Calculated properties

Within r²SCAN, Mg3Li2Si2 in R3m is found to have an effective mass of conduction electrons within the a–b plane of 0.29 m₀ and an electron effective mass along c of 0.38 m₀.